Calculated properties

According to HSE06, Be at the Mo position in 2H-molybdenum(IV) sulfide in #194 (remark: a further charge may be stable) has a maximum stable charge state of 0.00 e.
At the HSE06 level, Nb on In's site in ZnInGaO4 in R3m (remark: a further charge may be stable) shows a maximum stable charge state of 2 e and a lowest stable net charge of 0.00 e.
According to DD-RSH-CAM, Sc at the C position in 4H-silicon carbide in #186 (substitutional site 2b, coordination number 4 with Si ligands, mean bond length at the site 1.88 Å) (remark: a charge may not be stable; a lower state may be missing; a further charge may be stable; this method missed its lab check) has a maximum stable charge state of 4 e.
According to HSE06, Hf at the Ga position in zinc blende gallium antimonide in #216 (remark: this method missed its lab check) has a maximum stable charge state of 1 e.
At the DD-RSH-CAM level, C on Al's site in In3AlAs4 in P-43m (an ordered alloy) (remark: this method missed its lab check) shows a maximum stable charge state of 1 e and a lowest stable net charge of 0.00 e.
According to HSE06, the H interstitial in anatase (titania) has a maximum stable charge state of 1 e and a lowest stable net charge of 0.00 e.
At the r2SCAN+rVV10 with HSE06 band edges level, the B interstitial in cristobalite-like germanium diselenide in #122 (remark: a lower state may be missing; the guest may have taken a host atom's site) shows a maximum stable charge state of 2 e.
At the DD-RSH-CAM level, W at the Zr position in tetragonal zirconium oxide shows a maximum stable charge state of 2 e and a lowest stable net charge of -4 e.
According to DD-RSH-CAM, Mg at the Al position in monoclinic InAl7N8 in #8 (ordered alloy, Wyckoff position 2a, coordinated by 4 N at an average distance of 1.91 Å) (remark: a further charge may be stable; this method missed its lab check) has a maximum stable charge state of 0.00 e and a lowest stable net charge of -1 e.
According to DD-RSH-CAM, Zr at the Mg position in cubic MgZn7Se8 in #216 (atomically ordered alloy) (remark: a further charge may be stable) has a maximum stable charge state of 2 e and a lowest stable net charge of 0.00 e.
According to HSE06, interstitial Cl in zinc-blende GaP in F-43m (remark: a lower state may be missing; this method missed its lab check) has a maximum stable charge state of 1 e and a lowest stable net charge of -1 e.
According to DD-RSH-CAM, As at the Hf position in m-hafnium dioxide (remark: this method missed its lab check) has a maximum stable charge state of 1 e and a lowest stable net charge of -1 e.